First-principles data

Task: estimate the PBE0-D3(BJ)//ωB97X-D3(BJ) result for the reactant complex of the gas-phase reaction MoH2Cp2 + cyclo[OSiH2OSiH2OSiH2OSiH2] → MoH(OSiH2OSiH2OSiH2OSiH3)Cp2 (singlet; second reactant: a molecular model of a siloxane ring of four Si; surface modeled: silica) (remark: not checked against measurements).
Answer: H − H(separated reactants) at 298 K -32.5 kJ/mol

Task: estimate the rev-vdW-DF2 result for the band of the Al-N stretch of NH2 bonded to Al and Hf (one mode per cell) at the reacting site after the step N-H* + Hf(NEtMe)4 → N-Hf(NEtMe)3* + HNEtMe on AlN(10-10), with one NH2 on each top Al and one H on each top N (0.9 nm² cell) (remark: not checked against measurements; the product may have lower forms).
Answer: infrared band strength per cell for out-of-plane polarisation 18 km/mol

Q: What does transition-state theory on optB88-vdW//r²SCAN+rVV10 give for WCl5 adsorbed on a full inhibitor layer of (dimethylamino)trimethylsilane (bound by SiMe3(NMe2) + H* → SiC3H9* + C2H7N; 2.8 per nm²) on OH-terminated amorphous SiO2 (4.1 OH nm⁻²) (1.45 nm² cell, gas at 10 Pa) (remark: not checked against measurements; one patch of a glass that a learned potential made; the slab has a lower form; with estimated vibrations)?
A: The log10 of the equilibrium fractional coverage by the intact molecule at 400 °C, ignoring reactions is -8.3.

Q: What does PBE0-D3(BJ)//ωB97X-D3(BJ) give for dissociative electron attachment to gas-phase Nb(SH)3 forming SH⁻ and Nb(SH)2 (remark: not checked against measurements; the neutral has a lower form)?
A: The Eth (thermochemical, 0 K) is 1.35 eV.

Q: What does PBEsol + Landauer transport give for hcp Ru (10-13)[1-210] symmetric tilt boundary (remark: the same calculation in r2SCAN missed its lab check)?
A: The resistance-area product is 0.320 fΩ m², the mean electron reflectance is 35.8 % and the Landauer conductance per unit area is 1.121 ×10¹⁵ S/m².

Q: What does r2SCAN meta-GGA give for the bound O–vacancy pair, with the vacancy on the N site, in Ti2N [P4_2/mnm] (O next to 6 Ti)?
A: The nearest O–Ti separation is 2.08 Å and the distance from O to the nearest ideal N lattice site (vacant) is 0.00 Å.

Task: estimate the ωB97M-V//ωB97X-D3(BJ) result for the gas-phase ion-pair formation e⁻ + CHF2CF2CH2F → CHF2CFCH2F⁺ + F⁻ + e⁻ (parent molecule: 1,1,2,2,3-pentafluoropropane) (remark: not checked against measurements).
Answer: Eth (thermochemical, 0 K) 10.33 eV

Task: estimate the ωB97M-V//ωB97X-D3(BJ) result for the gas-phase dissociative electron attachment e⁻ + MgCp(SMe) → MgCp⁻ + SMe (remark: not checked against measurements).
Answer: Eth (thermochemical, 0 K) 2.29 eV

Task: estimate the r2SCAN meta-GGA result for an O atom (bonded to 1 In and 3 Ga; 2.87 Å from the defect) at interstitial H (charge -1; as H on metal; nearest metals In at 1.9 Å, In at 1.9 Å, Ga at 2.7 Å, Ga at 2.8 Å and Ga at 3.3 Å) in amorphous oxide of In and Ga in the atomic ratio 1:2 (remark: such values missed their lab check; a learned potential made the glass; usually not the lowest form at this charge).
Answer: NQCC C_Q for ¹⁷O 3.42 MHz and quadrupolar asymmetry 0.69

Task: estimate the ωB97M-V//ωB97X-D3(BJ) result for gaseous TiEtCl3 (name: trichloro(ethyl)titanium) (remark: not checked against measurements).
Answer: VIE 10.16 eV, ionization energy (adiabatic) 9.32 eV, EA_v 1.83 eV, EA_ad 2.39 eV and vertical detachment energy of the anion 2.81 eV

Q: What does LAK + Boltzmann transport with a constant relaxation time give for LiAg [I4_1/amd] (r2SCAN structure) (remark: the same calculation in r2SCAN missed its lab check on Hall coefficients for a constant mean free path; the lattice has imaginary phonons at 295 K in one or more functionals; the mean Hall coefficient's sign depends on the scattering that is assumed)?
A: The initial slope dρ_H/dB of the ordinary Hall resistivity for B ∥ a at 295 K (negative if electron-like) is 0.030 ×10⁻¹⁰ m³/C, the 295 K low-field ordinary Hall coefficient (B along c, electrons negative, holes positive) is 0.037 ×10⁻¹⁰ m³/C and the orientationally averaged weak-field ordinary Hall coefficient at 295 K is 0.032 ×10⁻¹⁰ m³/C.

Q: What does DFT (PBEsol) give for a foreign Mo atom on the (111) crystal face of Cu [Fm-3m] (unreconstructed, with the B step (close-packed, with a triangular microfacet), on the vicinal (332) surface with terraces 11.7 Å wide, one Mo per 7.6 Å of step, with Mo as an adatom on the terrace)?
A: The Mo site moment, m(Mo) is 3.4 μB.

Task: estimate the DFT (PBEsol) result for boron at the coincidence-lattice interface of rhodium (111) with the (0001) face of β-phase Si3N4 (one solute atom per 1.56 nm², matched at 25:3 surface cells, rotated by 30°, Si3N4 strained by 2% and 2%) (remark: the same calculation in r2SCAN missed its lab check; an idealized interface, with no sites tried inside the Si3N4).
Answer: Rice-Wang strengthening energy per solute atom (positive = strengthening, negative = embrittling), solute remaining on the Rh surface 0.54 eV

Task: estimate the HSE06 hybrid DFT result for a Pd dopant on a Zr site in monoclinic ZrO2 (in its lowest form at each charge) (remark: not checked against measurements).
Answer: algebraically smallest eigenvalue of Pij, the elastic dipole tensor, in the 0 charge state (positive if the crystal expands) -11.6 eV, second-largest principal component of the elastic dipole tensor for charge state 0 (positive if the defect expands the lattice) -2.6 eV and largest eigenvalue of the defect force-dipole tensor at charge 0 (positive when the defect expands the lattice) 3.2 eV

Q: What does PBE0-D3(BJ)//ωB97X-D3(BJ) give for dissociative electron attachment to gas-phase In(NCO)3 producing In(NCO)2⁻ and NCO (remark: not checked against measurements)?
A: The Eth (thermochemical, 0 K) is 0.00 eV.

Task: estimate the ωB97X-D3(BJ) result for gaseous Sn(OMe)3 (name: trimethoxotin).
Answer: ZPVE 3.387 eV

Task: estimate the r²SCAN with semicore states result for an O atom (bonded to 1 In, 1 Ga and 1 Zn at 1.80 to 2.12 Å) in amorphous InGaZnO4 of low density (5.24 g/cm³) (defect-free, quenched sample 5) (remark: such values missed their lab check; a learned potential made the glass).
Answer: NQCC C_Q for ¹⁷O 5.56 MHz

Q: What does DFT (PBEsol) give for carbon atoms inserted at random interstitial positions in Ti [P6_3/mmc] (6.2 per 100 lattice sites)?
A: The D_calc is 4.71 g cm⁻³ and the relative volume difference from the pristine crystal with the same number of sites (uncertain by 0.5 percentage points or more) is 2.5 %.

Q: What does one-shot HSE06 on r²SCAN+rVV10 orbitals and geometries give for a freestanding Hf0.5Zr0.5O2 membrane with (011) faces and 8 cation layers, derived from the polar oIII polymorph (Pca2_1) (polar axis c, Hf and Zr in alternate planes, at -1.5% biaxial strain, with 1 × (OH⁻ added on the positive face and H⁺ added on the negative face) per 36 Å² cell) (remark: not checked against measurements; sensitive to the arrangement of H; the k-mesh can miss a band edge)?
A: The EA (bulk band edge, positive polar face) is 2.18 eV and the EA (bulk band edge, negative polar face) is 1.26 eV.

Q: What does r²SCAN+rVV10 give for a top Sn atom (originally bonded to 5 O and 1 F) carrying 3 hfac (the surface has 3 F fewer) on fluorinated rutile SnO2(110), with 9.3 F per nm² (1.29 nm² cell) (remark: a state may be metastable; crowded by its periodic images; sensitive to the slab's thickness)?
A: The Bader net atomic charge (NAC) of Sn is 2.70 e, the total net charge on the ligands (Bader) is -1.97 e, the Sn atom outward displacement is 3.13 Å, the d_min(Sn–surface) is 2.05 Å and the remaining surface coordination of the Sn atom, ligands excluded is 2.

Q: What does HSE06 on r²SCAN geometries give for an O atom (bonded to 3 In and 1 Ga; 3.82 Å from the defect) at interstitial H (charge -1; as a hydroxyl; nearest metals In at 2.3 Å, Zn at 2.4 Å, In at 2.6 Å, In at 2.7 Å and In at 3.4 Å) in amorphous mixed oxide of indium, gallium and zinc in the atomic proportions 4:1:1 (remark: such values missed their lab check; a learned potential made the glass; it may ionize in a larger cell; metals trap two of the electrons, and in HSE06 such forms are almost never as stable as charge +1; includes a lasting rearrangement of the glass)?
A: The NQCC C_Q for ¹⁷O is 2.86 MHz.

Task: estimate the r²SCAN+rVV10 result for lone silver adatom on suspended monolayer 1H-WSe2 with a tungsten monovacancy (at the transition state for passing through).
Answer: sheet deformation energy 0.41 eV

Task: estimate the CCSD(T)//ωB97X-D3(BJ) result for the gas-phase dissociative ionization e⁻ + AlMe2(NCO) → AlMe(NCO) + CH3⁺ + 2 e⁻ (remark: not checked against measurements).
Answer: Eth (thermochemical, 0 K) 13.39 eV

Task: estimate the r2SCAN meta-GGA result for R3m InGaZnO4 with Sb substituted for 4% of the Ga atoms (4.9×10²⁰ cm⁻³) (crystal with Ga and Zn in separate layers, periodic array of neutral dopants, at the undoped r2SCAN lattice, no spin-orbit coupling) (remark: not checked against measurements).
Answer: host-core-aligned shift of the valence band maximum (VBM) with doping -0.002 eV, band-unfolding weight of the VBM state 99 % and Sb character of the VBM 0.0 %